We ran r²SCAN on an In atom (bonded to 5 O; 3.56 Å from the defect) at an O vacancy holding one H (charge +1; as H on metal; the missing O was bonded to 1 In, 1 Ga and 1 Zn; nearest metals In at 2.0 Å, Zn at 2.0 Å, Ga at 3.4 Å, In at 3.6 Å and Zn at 4.1 Å) in low-density amorphous InGaZnO4 (4.75 g/cm³) (remark: such values missed their lab check, which had only other elements; a learned potential made the glass; the sign means little, as η is near 1) and found that its ¹¹⁵In quadrupolar coupling constant C_Q is 107 MHz and its electric field gradient asymmetry parameter is 0.90.